Calculated properties

4H-carborundum, point defect Pt_i, 4H polytype, charge 0, atom: C with 3 Si at 1.78 to 1.90 Å and 1 Pt at 2.00 Å, 2.0 Å from the defect | r²SCAN | QTAIM atomic charge of C in the ground state: -2.24 e | Δq_Bader(C) relative to the pristine bulk: 0.49 e
Cl–Si(100)(2×1) with one Si–Cl bond per dimer atom, C atom (in C4H12O4Ti; bonded to 3 H and O; one of 4 alike) of reacted Ti(OMe)4 (turned into C4H12ClO4Ti (with Cl from the slab, on Si)), at a coverage of 0.85/nm² | r2SCAN on r2SCAN+rVV10 geometries (remark: other products may be lower) | Q_Bader of C (ground state): 0.48 e | Bader charge on core-ionised C, counting the hole's positive charge: -0.54 e | change in adsorbate Bader electron population from the ground state to the core-hole state (overestimates electron transfer): 0.14 | highest minus lowest initial-state C 1s core-level shift (CLS) among like atoms: 0.36 eV
clean m-HfO2(-111), C atom (bonded to 3 H and S) of intact adsorbed MeSH, at a coverage of 0.76/nm² | r2SCAN on r2SCAN+rVV10 geometries (remark: at best metastable, as a reacted form is lower) | Q_Bader of C (ground state): -0.14 e | Bader charge on core-ionised C, counting the hole's positive charge: -1.12 e | change in adsorbate Bader electron population from the ground state to the core-hole state (overestimates electron transfer): 0.17
adsorbate-free Co(0001), C atom (bonded to 2 O and C) of intact adsorbed tBuCOOH, at a coverage of 1.19/nm² | r2SCAN on r2SCAN+rVV10 geometries | Q_Bader of C (ground state): 1.52 e | Bader charge on core-ionised C, counting the hole's positive charge: 0.33 e | m_spin at the C site (ground state): -0.02 μB | C atomic spin moment (core-hole state): 0.34 μB | change in adsorbate Bader electron population from the ground state to the core-hole state (overestimates electron transfer): 1.03
unpassivated germanium (100) in the p(2×2) tilted-dimer structure, C atom (in C2H6N; bonded to 3 H and N; one of 2 alike) of the adsorbed product of the step Sn(NMe2)4 → Sn(NMe2)3* + NMe2*, at a coverage of 0.78/nm² | r2SCAN on r2SCAN+rVV10 geometries (remark: the product may have lower forms) | Q_Bader of C (ground state): 0.42 e | Bader charge on core-ionised C, counting the hole's positive charge: -0.75 e | change in adsorbate Bader electron population from the ground state to the core-hole state (overestimates electron transfer): 0.18
adsorbate-free W(110), C atom (bonded to 3 C, and to W of the surface) of intact adsorbed (2,4-dimethylpentadienyl)(ethylcyclopentadienyl)ruthenium, at a coverage of 0.88/nm² | r2SCAN on r2SCAN+rVV10 geometries (remark: partly dissociated, with a bond stretched by over 18%) | Q_Bader of C (ground state): -0.16 e | Bader charge on core-ionised C, counting the hole's positive charge: -1.05 e | change in adsorbate Bader electron population from the ground state to the core-hole state (overestimates electron transfer): 0.84
trimethylsilylated α-cristobalite SiO2(101) (2.4 OSiMe3/nm², 2.4 OH/nm²), surface C atom (bonded to 4 H; 0.7 Å above the adsorbate-free surface's top heavy atom) beside reacted atomic H (turned into CH4 (with CH3 from the slab, with no bond to the surface)), at a coverage of 0.61/nm² | r2SCAN on r2SCAN+rVV10 geometries (remark: one of several forms of this termination; other products may be lower) | Q_Bader of C (ground state): -0.02 e | Bader charge on core-ionised C, counting the hole's positive charge: -1.16 e